DFT results

V<sub>3</sub>TiS<sub>8</sub> in #71
functional: MS-PBEl
remark: doubtful: it includes the strain energy of another functional's geometry
energy relative to the composition-weighted average of TiS<sub>2</sub> and VS<sub>2</sub> in their P42/mnm forms: 12.02 meV per atom